Calculated properties

| formula | space group | system | functional | remark | result | lab value |
|---|---|---|---|---|---|---|
| bcc Sn | Im-3m | - | DFT-PBEsol | - | density 7.507 g/cm³; mean distance to the nearest neighbour 3.243 Å; lattice constant a 3.745 Å; mean distance from the Sn site to its 8 nearest neighbours 3.243 Å | Sn (A5, I41/amd): density = 7.3 g/cm³ (298 K) |
| Al4TeSeS2 | P3m1 | +1.5% biaxial strain in the (0001) plane | DFT (LDA) | without LO-TO splitting | highest zone-center phonon frequency 458 cm-1 | - |
| HfSnO$_4$ | P$\bar{3}$m1, no. 164 | +2% biaxial strain in the (0001) plane | PBE+D3(BJ) | - | energy relative to the unstrained cell 12.90 meV/atom; mean in-plane stress, positive in tension 7.521 GPa | - |
| Ba$_2$SrTi$_3$O$_9$ | Amm2, no. 38 | -0.75% uniaxial strain along [100] | rigid-ion Morse (force field) | doubtful | volume 12.5 Å³/atom | - |